DFT results

At the r2SCAN level, Hf<sub>2</sub>Ta<sub>2</sub>Pd in No. 139 shows a width of the hyperbolic region of 0.00 eV and an average interband ε₂ between 800 and 2500 nm of 46.
At the r²SCAN+U+rVV10 level, quadruple perovskite Cs<sub>4</sub>Bi<sub>2</sub>MnCl<sub>12</sub> shows a bulk modulus of 20 GPa.